reaction intermediate for W–O bond cleavage by F⁻ in WO2(OH)-OWO2OH (WO3 cluster model) in aqueous solution, 1 further explicit water, etchant at 1 mol/L, a path on which the metal first binds the new group; at this point: with the bond whole and a new group other than water on the metal | ωB97M-V/SMD//B3LYP-D4 | W-O Wiberg bond order (bond to the leaving group): 0.76 | intrinsic atomic orbital charge on the central W: 2.09 e | intrinsic atomic orbital charge on the leaving O: -0.84 e | W-F Wiberg bond order (new bond): 0.59